Within r²SCAN+rVV10, CF₂ on clean Ir(111) (coverage 0.98 × 10¹⁴ cm⁻², molecular state) (remark: this method missed its lab check) is found to have an adsorption energy (negative if bound) of -2.96 eV.
the Si-terminated MoSi₂(101̄1) slab (hexagonal bulk structure) with MoOI adsorbed was studied in rev-vdW-DF2 (remark: this method missed its lab check), where its adsorption energy (negative if bound) equals -5.70 eV and its formation energy (against Mo(s), HI(g), H2O(g) and H2(g)) equals -2.26 eV.
CH₃NH₂ adsorbed on the Co/Si-terminated CoSi₂(110) surface was studied in r²SCAN+rVV10//rev-vdW-DF2 (remark: the same calculation in rev-vdW-DF2 missed its lab check), where its adsorption energy (negative if bound) equals -1.33 eV and its formation energy (against CH4(g), NH3(g) and H2(g)) equals -0.19 eV.
Within RPBE-D3//r²SCAN+rVV10, CoCp2 adsorbed on bare monoclinic ZrO2(-111) (coverage 0.75 × 10¹⁴ cm⁻², molecular state) (remark: not checked against measurements) is found to have an adsorption energy (negative if bound) of -0.88 eV.
HF on clean Ag(111) (coverage 0.87 × 10¹⁴ cm⁻², molecular state) was studied in rev-vdW-DF2 (remark: the same calculation in r2SCAN+rVV10 missed its lab check), where its adsorption energy (negative if bound) equals -0.15 eV.
NH on clean W(110) (coverage 0.88 × 10¹⁴ cm⁻², molecular state) was studied in r²SCAN+rVV10 (remark: this method missed its lab check), where its adsorption energy (negative if bound) equals -6.17 eV.
atomic oxygen on the bare germanium (100) surface with p(2×2) tilted dimers (coverage of 0.78 nm⁻²) was studied in rev-vdW-DF2//r²SCAN+rVV10 (remark: the same calculation in r2SCAN+rVV10 missed its lab check; a bond of the surface opens), where its adsorption energy (negative if bound) equals -5.55 eV and its adsorption energy (against half a free O2 molecule) equals -2.47 eV.
Within r²SCAN+rVV10, SiMe2(NMe2)2 adsorbed on fluorinated β-Ga2O3(010), with 2.9 terminal F and 8.7 bridging F per nm² (coverage 0.73 per nm², intact) (remark: not checked against measurements; the surface is metastable, as it has a lower form) is found to have an adsorption energy (negative if bound) of -2.47 eV.
SiH₃N(CH₃)₂ on a C54 TiSi₂(131) surface terminated by both Si and Ti atoms (indexed with a < b < c) was studied in optB88-vdW//rev-vdW-DF2 (remark: the same calculation in rev-vdW-DF2 missed its lab check; some starts fell apart, so it may be short-lived), where its adsorption energy (negative if bound) equals -1.78 eV and its formation energy (against CH4(g), NH3(g), SiH4(g) and H2(g)) equals -0.20 eV.
Within HSE06-D3//r²SCAN+rVV10, ZrCl₄ adsorbate on a hydroxylated monoclinic HfO₂(1̄11) surface with terminal and bridging OH coverages of 2.3 and 2.3 per nm², respectively (coverage 0.76 × 10¹⁴ cm⁻², molecular state) (remark: not checked against measurements; at best metastable, as a reacted form is lower in r2SCAN+rVV10; a bond of the surface opens) is found to have an adsorption energy (negative if bound) of -3.27 eV.
atomic H adsorbed on bare NiO(100) (coverage 0.73 per nm²) was studied in RPBE-D3//r²SCAN+rVV10 (remark: not checked against measurements; no Hubbard U), where its adsorption energy (negative if bound) equals -1.78 eV and its adsorption energy (against half a free H2 molecule) equals 0.50 eV.
Within RPA+rSE@PBEsol//r²SCAN+rVV10, AlMe2Cl adsorbed on amorphous Si3N4 with 4.3 NH2 and 4.3 NH per nm² (coverage 0.86 × 10¹⁴ cm⁻², molecular state) (remark: not checked against measurements; one small patch, and a learned potential made the glass; counts from the monomer, though the vapour can be largely dimers; the surface is metastable, as it has a lower form) is found to have an adsorption energy (negative if bound) of -1.90 eV.